Calculated properties

According to HSE06 on r2SCAN+rVV10 geometries, a free-standing (101) film of 3 cation layers cut from tetragonal (P42/nmc) HfO2 (indexed on a 3.6 × 3.6 × 5.2 Å cell, with 4 H2O taken up on each face per 45 Å² cell) (remark: not checked against measurements; it may have no barrier to the lower form; sensitive to the arrangement of H; only metastable) has an absolute vacuum-level difference between the two surfaces of 0.00 eV and an ionization energy shift with respect to the bare film (referenced to the bulk band edge, average of both faces) of -1.93 eV. According to LDA on r2SCAN+rVV10 geometries, an isolated slab with 6 metal-atom layers built from bulk P21/c Hf0.5Zr0.5O2 in the (010) orientation (1 NH3 adsorbed on each side of the slab per 27 Å² cell, alternating Hf and Zr cation planes) (remark: not checked against measurements; sensitive to the arrangement of H) has an absolute vacuum-level difference between the two surfaces of 0.03 eV. At the PBEsol on r2SCAN+rVV10 geometries level, a β-Ga2O3(010) slab in vacuum (10 cation layers, bulk space group C2/m) (Miller indices referred to a 12.2 × 3.0 × 5.8 Å cell, 7 H2O adsorbed per 69 Å² surface cell on each side) (remark: not checked against measurements; some molecules are loosely bound and turn easily; sensitive to the arrangement of H) shows an absolute vacuum-level difference between the two surfaces of 0.00 eV. According to PBEsol on r2SCAN+rVV10 geometries, a free-standing (100) film of 6 cation layers cut from polar orthorhombic (Pca21) ZrO2 (polar axis c, with 2 HF taken up on each face per 26 Å² cell) (remark: not checked against measurements; sensitive to the arrangement of H) has an absolute vacuum-level difference between the two surfaces of 0.00 eV. According to r2SCAN on r2SCAN+rVV10 geometries, a free-standing (100)-oriented anatase TiO2 film (I41/amd, 8 cation layers thick) (2 by 1 cell, each surface having taken up 10 H2O for every 72 Å²) (remark: not checked against measurements; some molecules are loosely bound and turn easily; sensitive to the arrangement of H) has an absolute vacuum-level difference between the two surfaces of 0.00 eV. At the r2SCAN+rVV10 level, a freestanding (10-10)-oriented α-Al2O3 (corundum structure, R-3c) film 12 cation layers thick (Miller indices referred to a 4.8 × 4.8 × 13.0 Å cell, 9 H2O adsorbed per 62 Å² surface cell on each side) (remark: not checked against measurements; some molecules are loosely bound and turn easily; sensitive to the arrangement of H) shows an absolute vacuum-level difference between the two surfaces of 0.01 eV. At the r2SCAN on r2SCAN+rVV10 geometries level, a substrate-free film of 6 cation layers cut parallel to (10-10) from a wurtzite-type AlN crystal (P63mc) (2 by 1 cell, each surface having taken up 1 H2O for every 31 Å²) (remark: not checked against measurements; sensitive to the arrangement of H) shows an absolute vacuum-level difference between the two surfaces of 0.00 eV.